Calculations on the neutral V<sub>Si</sub> defect (site 2 of 2) in Hf<sub>3</sub>Si<sub>3</sub>N<sub>8</sub> (C2) (28 atoms per supercell) with BLYP (remark: doubtful: the moment doesn't fit the electron count, so bands are partly filled on this k-mesh) yield a calculated largest eigenvalue gap in the neighborhood of the Fermi level of 1.579 eV and a calculated occupied-unoccupied gap of 0.000 eV. Calculations on Cu substituting for Cd (site 4 of 5) in Cd5HgSe6 (Cm) (1 in 15) with DFT-HSE06 yield a calculated largest eigenvalue gap in the neighborhood of the Fermi level of 0.647 eV and a calculated occupied-unoccupied gap of 0.238 eV. Calculations on Mo4SSe2Te5 (P3m1) with DFT-HSE06 yield a calculated largest eigenvalue gap in the neighborhood of the Fermi level of 0.507 eV and a calculated occupied-unoccupied gap of 0.507 eV. Calculations on the As<sub>O</sub> defect (next to 1 Ge) in Bi<sub>2</sub>Ge<sub>3</sub>O<sub>9</sub> (P6<sub>3</sub>/m) (on 1 of 18 sublattice sites) with DFT-HSE06 yield a calculated largest eigenvalue gap in the neighborhood of the Fermi level of 1.831 eV, a calculated occupied-unoccupied gap of 1.831 eV, a total magnetization of the cell of 1 μB and a largest on-site spin moment of 0.412 μB. With DFT-HSE06, we obtain for the F<sub>O</sub> defect in FrCuO (Cmcm) (12.5% F doping) a calculated largest eigenvalue gap in the neighborhood of the Fermi level of 1.395 eV and a calculated occupied-unoccupied gap of 0.000 eV. With DD-RSH-CAM, we obtain for the neutral V<sub>P</sub> defect (site 1 of 2) in Sr<sub>8</sub>AuP<sub>5</sub> (I-4) (28 atoms per supercell) (remark: doubtful) a calculated largest eigenvalue gap in the neighborhood of the Fermi level of 1.253 eV. With DFT-HSE06, we obtain for CdZn5O6 (C2/m) a calculated largest eigenvalue gap in the neighborhood of the Fermi level of 2.154 eV and a calculated occupied-unoccupied gap of 2.154 eV. Calculations on S substituting for Cl in a sheet of SbSeCl (1 in 12) with r2SCAN+D3(BJ) yield a calculated largest eigenvalue gap in the neighborhood of the Fermi level of 1.457 eV and a calculated occupied-unoccupied gap of 0.000 eV. In experiments on SiC (P63mc), the band gap is 3.03 eV (6H). Calculations on 6H-carborundum with HISS yield a calculated largest eigenvalue gap in the neighborhood of the Fermi level of 3.449 eV and a calculated occupied-unoccupied gap of 3.449 eV. Calculations on the neutral Zn<sub>i</sub> defect in Zn<sub>6</sub>S<sub>5</sub>Se (Cm) (36 atoms per supercell) with DFT-PBEsol yield a calculated largest eigenvalue gap in the neighborhood of the Fermi level of 0.747 eV and a calculated occupied-unoccupied gap of 0.675 eV. Experiment gives undoped MgTe (phase not stated) a band gap of 3.6 eV. Calculations on the Be<sub>Mg</sub> defect in NiAs-type magnesium telluride (P6<sub>3</sub>/mmc) (25% Be doping) with DD-r2SCANH yield a calculated largest eigenvalue gap in the neighborhood of the Fermi level of 1.984 eV and a calculated occupied-unoccupied gap of 1.984 eV. Calculations on the Zr<sub>Mo</sub> defect in strontium molybdate(VI) (C2/c) (on 1 of 4 sublattice sites) with PBEsol+SOC yield a calculated largest eigenvalue gap in the neighborhood of the Fermi level of 3.242 eV and a calculated occupied-unoccupied gap of 0.097 eV.